DFT results

* monoclinic Zr-Ta-Nb-Fe compound Zr₂TaNb₂Fe (space group C2/m): PBEsol enthalpy of formation -0.09 eV per atom
* orthorhombic Au-Sn-Bi compound Au₆Sn₃Bi (space group Cmc2₁): PET-MAD-S 1.6 (machine-learned potential) enthalpy of formation 0.01 eV per atom
* cubic vanadium cobalt selenide (VCo₃Se₄) (space group P4̄3m): HSE06 enthalpy of formation -0.12 eV per atom
* orthorhombic zirconium nickel germanide (Zr₃Ni₄Ge₄) (space group Immm): PBEsol enthalpy of formation -0.81 eV per atom